Simulation summary

Formula & Symmetry & System & Method & Remark & Result & experiment \\
\hline
IrSn$_2$ & #225 & - & r²SCAN & - & lowest optical phonon frequency at Γ (imaginary shown as negative) 144.2 cm-1 & - \\
ordered Sc$_{0.5}$In$_{0.5}$N & #5 & - & GGA-PBE & doubtful & hole conductivity effective mass (directional harmonic mean) 1.536 m0 & - \\
MnFeAl$_2$ & #123 & - & PET-OMat-S (machine-learned potential) & - & K$_0$ 152 GPa & - \\
Cu2AuIn & F-43m & at 8 GPa & PBEsol+D3(BJ) & - & density of states N(E) averaged over approximately E$_F$ ± 0.2 eV 0.248 states/eV per atom; Fermi-surface average of v$_F$ 13.22 10⁵ m/s & - \\
In$_3$As$_2$Sb & #119 & - & MACE-MPA-0 (machine-learned potential) & - & volume 31.8 Å^3/atom & - \\
rhombohedral BaTiO3 & R3m & -0.5% uniaxial strain along [0001] & GGA-PBE & - & lowest optical phonon frequency at Γ (imaginary shown as negative) 157.5 cm-1; average ε$_∞$ 5.558; static refractive index n(0) averaged over directions 2.358; extraordinary minus ordinary refractive index -0.144 & BaTiO3 (phase not stated): size of the birefringence = 0.056 (single crystal, at 546 nm, flux-grown, ferroelectric phase); unstrained BaTiO3 (P4mm): electronic permittivity = 5.76 (square of refractive index), refractive index = 2.4 (average index) \\
SnSi4C5 & I-4m2 & +1.8% shear strain between [100] and [001] & HSE & - & calculated VBM–CBM gap 1.92 eV & - \\
LiMn$_2$S$_4$ & #141 & constrained to the LiMn$_2$Se$_4$ lattice & GGA-PBE & - & magnetization M 1.00 Bohr magnetons per atom & - \\
Mo$_6$GaBi & #200 & - & vdW-DF2 & - & density of states N(E) averaged over approximately E$_F$ ± 0.2 eV 0.547 states/eV per atom & - \\
Sc$_2$In$_2$AlN$_5$ & #107 & +1.6% [001] uniaxial strain & GGA-PBE & - & strain energy E$_s$ 1.623 meV per atom; σ$_{uniaxial}$ (tensile > 0) 2.873 GPa & - \\
HfPtS$_4$ & #10 & (100) plane strained biaxially by +1.2% & rev-vdW-DF2 & - & maximum first-shell Pt–neighbour separation r$_{max}$ 2.451 Å; strain perpendicular to the (100) plane -1.099 % & - \\
TiNbO$_4$ & #119 & (001) plane strained biaxially by -1.2% & vdW-DF & - & density of states N(E) averaged over approximately E$_F$ ± 0.2 eV 0.602 states/eV per atom; spin polarisation near the Fermi level 76.70 %; maximum atom-resolved spin moment 0.472 Bohr magnetons; strain energy E$_s$ 2.661 meV per atom; mean in-plane stress (negative in compression) -2.542 GPa & - \\
Sc$_2$GaN$_3$ & #71 & - & revPBE & - & calculated VBM–CBM gap 0.92 eV & - \\
ordered In$_{0.5}$Ga$_{0.5}$Se & #186 & - & GW (G0W0 from PBE) & - & calculated VBM–CBM gap 1.16 eV & - \\
Hf$_2$ZrS$_6$ & #164 & (0001) plane strained biaxially by -1.5% & HSE06@PBE & - & calculated minimum direct band gap 2.581 eV & - \\
In$_4$P$_2$AsSb & #115 & (001) plane strained biaxially by +0.75% & MACE-MPA-0 (machine-learned potential) & - & strain energy E$_s$ 0.611 meV per atom; mean in-plane stress (negative in compression) 0.440 GPa & - \\